First-principles data

formula  space group  method  remark  result
AsInO4  P3_121, no. 152  PBEsol  -  effective mass of electrons 0.37 m_e
ordered In0.75Al0.25P  R3m, no. 160  PBEsol  -  volume 24.1 Å3/atom
Ru4GeSn3  R3  PBEsol  -  D_calc 10.65 g/cm³; avg. NN distance rNN 2.560 angstrom; unit-cell edge length a 7.232 angstrom; unit-cell parameter c 8.599 angstrom; Sn-site bond length averaged over the 13 nearest neighbours 2.919 angstrom
CoMo3  Pm-3n, no. 223  LDA  doubtful: it includes the strain energy of another functional's geometry  formation energy per atom 0.05 eV atom⁻¹